Crystal, Case, Theory, Remark, Result
amorphous organosilicate dielectric (SiCOH) with a CH2 bridge fraction of 0.25 (model composition Si32C16O48H32), "reaction Si-O + HBr → Si-Br + H-O of one molecule with one Si-O bond, for one 1.63 Å Si–O bond selected for low transition-state energy, attacked Si coordinated by 3 O and 1 C, leaving O by 2 Si, Si–O–Si angle 130°", r²SCAN+rVV10, this method missed its lab check on reaction energies; the glass is a bond-switching model; the attacked bond doesn't fully break, "ΔE_rxn (vs. free molecule + empty glass, negative = favourable) 0.55 eV"
"MeCN adsorbed on hydroxylated α-Al2O3(0001), with 15.3 bridging OH per nm²", molecularly adsorbed at 0.73 per nm², r²SCAN+rVV10, -, surface distortion energy 0.27 eV; adsorbate deformation energy 0.01 eV; interaction energy of the deformed adsorbate and surface -0.80 eV; nonlocal dispersion contribution to the adsorption energy -0.19 eV; change in zero-point energy upon adsorption 0.03 eV; harmonic wavenumber of the highest-frequency adsorbate mode 3111 cm^-1
amorphous indium-zinc oxide (1:5 In:Zn), "In atom (bonded to 4 O and 1 H; to 5 O without the defect; 2.11 Å from the defect) at an O vacancy holding two H (charge +2; as one H on metal and a hydroxyl; the missing O was bonded to 1 In and 3 Zn; nearest metals Zn at 1.9 Å, Zn at 2.2 Å, In at 2.3 Å, Zn at 2.8 Å and Zn at 3.1 Å)", DFT-r2SCAN, "such values missed their lab check, which had only other elements; a learned potential made the glass", quadrupole coupling constant C_Q of ¹¹⁵In 203 MHz; EFG tensor asymmetry 0.40
hawleyite (cadmium monosulfide), Ti atom occupying a Cd lattice site, r²SCAN with HSE06 band edges, less sure for a partly filled d or f shell; this method missed its lab check, (+/2+) charge transition level above the VBM 1.17 eV; (+/2+) charge transition level below the CBM 0.93 eV; (0/+) charge transition level above the VBM 2.00 eV; (0/+) charge transition level below the CBM 0.11 eV
gas-phase atomization of YH to Y + H, -, B2GP-PLYP-D3(BJ)//ωB97X-D3(BJ), not checked against measurements; an atom's spin-orbit lowering may be too small, energy required to break the bond at T = 0 K 2.74 eV
one Ti atom filling a monovacancy 1.4 Å beneath the Mo(100) surface, -, BEEF-vdW on rescaled rev-vdW-DF2 geometries, the same calculation in rev-vdW-DF2 missed its lab check on pure metals, "energy to replace one molybdenum atom with titanium using the elemental solids as reservoirs -0.54 eV; solute segregation energy (zero at the corresponding site 4.6 Å deep, negative where this site is more stable) -0.01 eV"
Cu2O(100) with 5.6×10¹⁴ cm⁻² bridging OH (copper native oxide model), "reaction Zr(NMe2)4 → Zr(NMe2)3* + NMe2* (with further changes of bonds; Zr(NMe2)4 = tetrakis(dimethylamido)zirconium), 1.43 nm² periodic slab, gas held at 10 Pa", transition-state theory on HSE06-D3(BJ)//r²SCAN+rVV10, r2SCAN+rVV10 missed its lab check on sticking probabilities; crowded by its periodic images; includes a rearrangement of the surface; the saddle may be that of another motion; with estimated vibrations, log10 of the forward rate constant from the adsorbed state (s⁻¹) at 250 °C 6.7
dissociation of TaCl2(NH2) into TaCl(NH2) and Cl in the gas phase, -, CCSD(T)//ωB97X-D3(BJ), not checked against measurements; a ground state's spin is unsure, energy required to break the bond at T = 0 K 4.84 eV
InN (indium mononitride), P atom occupying a N lattice site, DFT-r2SCAN, -, "Q_Bader(P), q = 0 -1.09 e"
gaseous GeCl2(PMe3), name: dichloro(trimethylphosphine)germanium, B2GP-PLYP-D3(BJ)//ωB97X-D3(BJ), not checked against measurements, ionisation energy (vertical) 8.32 eV; adiabatic IE 7.71 eV; adiabatic electron affinity EA_ad 0.55 eV; first VDE of the corresponding monoanion 2.19 eV
gas-phase dissociative ionization e⁻ + Mo(iPrCp)H → MoH⁺ + iPrCp + 2 e⁻, -, ωB97M-V//ωB97X-D3(BJ), not checked against measurements; a ground state's spin is unsure, "Eth (thermochemical, 0 K) 10.60 eV"
the aqueous half-reaction [RuO2F2(H2O)2] + 2 e⁻ ⇌ [RuF2(OH)4]²⁻, -, r²SCAN-D4/SMD//B3LYP-D4 with 12 explicit outer waters, the method's mean absolute error on like measurements is 0.30 V, standard reduction potential vs. SHE 0.68 V